First-principles data

compound, space group, system, theory, result
HfNb2V3N6, P3m1, "Zr substituting for Nb (site 2 of 2), 1 in 8", HSE06, density of states N(E) averaged over approximately E_F ± 0.4 eV 0.228 states/eV per atom
Rb2Sc2Bi2Se, "I4/mmm, No. 139", -, r2SCAN+rVV10, density of states N(E) averaged over approximately E_F ± 0.4 eV 0.249 states/eV per atom
La2CuZn4Al3, "P-4m2, No. 115", "cadmium substitutional on aluminum (Cd_{Al}) (4-fold site), 16.7% Cd substitution", r2SCAN+rVV10, density of states N(E) averaged over approximately E_F ± 0.4 eV 0.478 states/eV per atom
Zr3Co8In, "P3m1, No. 156", "iron substitutional on cobalt (Fe_{Co}) (site 2 of 4), substitution level 1/24", N12, density of states N(E) averaged over approximately E_F ± 0.4 eV 1.364 states/eV per atom; degree of spin polarisation around E_F -29.64 %; net magnetic moment of the simulation cell (spin only) 14.41 μB; highest spin moment of any atom 1.948 μB
Ni2B, I4/mcm, "Na substituting for Ni, 1 in 16", r2SCAN+rVV10, density of states N(E) averaged over approximately E_F ± 0.4 eV 0.572 states/eV per atom
Sc2PBi, "R-3m, No. 166", -, GGA-PBEsol, density of states N(E) averaged over approximately E_F ± 0.4 eV 0.531 states/eV per atom
tungsten digermanide (WGe2), "I4/mmm, No. 139", "gold substitutional on tungsten (Au_{W}), substitution level 1/9", HSE06, density of states N(E) averaged over approximately E_F ± 0.4 eV 0.172 states/eV per atom
Fe3CoNi2Ge3, "Amm2, No. 38", -, HSE06, density of states N(E) averaged over approximately E_F ± 0.4 eV 0.268 states/eV per atom; degree of spin polarisation around E_F -4.80 %; highest spin moment of any atom 3.118 μB
YIrBi, P31m, "Hf substituting for Y, 1 in 9", HSE06, density of states N(E) averaged over approximately E_F ± 0.4 eV 0.317 states/eV per atom
U2N2Te, "I4/mmm, No. 139", -, BEEF-vdW, density of states N(E) averaged over approximately E_F ± 0.4 eV 1.342 states/eV per atom; degree of spin polarisation around E_F 97.10 %; highest spin moment of any atom 1.953 μB
Sr2Cu3InSn4, "P-4m2, No. 115", -, HISS, density of states N(E) averaged over approximately E_F ± 0.4 eV 0.259 states/eV per atom
PdCu2Sn2, "P-6m2, No. 187", -, r²SCAN, density of states N(E) averaged over approximately E_F ± 0.4 eV 0.293 states/eV per atom